When Ti₂In₂O₇ in C2/m, No. 12 (biaxially strained by -1% in the (001) plane) is calculated with DFT-LDA, the theoretical smallest direct gap is 3.201 eV.

We ran DFT-LDA on potassium aluminate in P6₃/mmc, No. 194 and found that its theoretical smallest direct gap is 4.827 eV.

We ran HSE on Al₂NP in Pmc2₁, No. 26 (uniaxial [010] strain of -4.5%) and found that its theoretical smallest direct gap is 1.870 eV.

When RhKSSe in R3m, No. 160 is calculated with DFT-LDA, the theoretical smallest direct gap is 0.987 eV.

When Ca2Nb2O7 in C2/m is calculated with HSE, the theoretical smallest direct gap is 5.806 eV.

When ordered Si₀.₅Sn₀.₅ in P6₃mc, No. 186 is calculated with AM05, the theoretical smallest direct gap is 0.322 eV.

We ran SOGGA11 on SnHf₃O₈ in P4̄3m, No. 215 and found that its theoretical smallest direct gap is 4.407 eV.

When C₆H₄ClNO₂ in P1, No. 1 (2 GPa) is calculated with HSE06+D3(BJ), the theoretical smallest direct gap is 4.397 eV.